Calculated properties

Crystal; Space group; Method; Result
TbPtSn; Pnma; DFT-r2SCAN; "SC gap with 4f magnetism ignored 0.077 meV; superconducting penetration depth λ_L (4f moments omitted) 63 nm; ξ (no 4f moments) 960 nm; Sommerfeld constant γ including the electron-phonon factor (1 + λ) 4.7 mJ/(K² mol of formula units); total DOS at the Fermi level (both spins) 0.45 per eV per atom; plasma energy ħω_p 3.8 eV"
orthorhombic Ge3NiTb; Cmmm, no. 65; DFT-r2SCAN; "SC gap with 4f magnetism ignored 0.070 meV; superconducting penetration depth λ_L (4f moments omitted) 57 nm; ξ (no 4f moments) 1500 nm; Sommerfeld constant γ including the electron-phonon factor (1 + λ) 4.0 mJ/(K² mol of formula units); total DOS at the Fermi level (both spins) 0.24 per eV per atom; plasma energy ħω_p 4.2 eV"
hexagonal ErInNi; P-62m, no. 189; DFT-r2SCAN; "SC gap with 4f magnetism ignored 0.19 meV; relative variation of the superconducting energy gap with 4f local moments excluded 51 %; superconducting penetration depth λ_L (4f moments omitted) 64 nm; ξ (no 4f moments) 260 nm; Sommerfeld constant γ including the electron-phonon factor (1 + λ) 9.0 mJ/(K² mol of formula units); total DOS at the Fermi level (both spins) 0.82 per eV per atom"
orthorhombic NdNiSi2; Cmcm, no. 63; DFT-r2SCAN; "SC gap with 4f magnetism ignored 0.048 meV; superconducting penetration depth λ_L (4f moments omitted) 50 nm; ξ (no 4f moments) 1900 nm; Sommerfeld constant γ including the electron-phonon factor (1 + λ) 5.3 mJ/(K² mol of formula units); total DOS at the Fermi level (both spins) 0.41 per eV per atom; plasma energy ħω_p 4.7 eV"
orthorhombic Ge2NiPr; Cmcm, no. 63; DFT-r2SCAN; "SC gap with 4f magnetism ignored 0.043 meV; superconducting penetration depth λ_L (4f moments omitted) 52 nm; ξ (no 4f moments) 2000 nm; Sommerfeld constant γ including the electron-phonon factor (1 + λ) 5.5 mJ/(K² mol of formula units); total DOS at the Fermi level (both spins) 0.42 per eV per atom; plasma energy ħω_p 4.5 eV"
orthorhombic HoRuSi; Pnma, no. 62; DFT-r2SCAN; "SC gap with 4f magnetism ignored 0.30 meV; relative variation of the superconducting energy gap with 4f local moments excluded 29 %; superconducting penetration depth λ_L (4f moments omitted) 82 nm; ξ (no 4f moments) 120 nm; Sommerfeld constant γ including the electron-phonon factor (1 + λ) 8.5 mJ/(K² mol of formula units); total DOS at the Fermi level (both spins) 0.77 per eV per atom"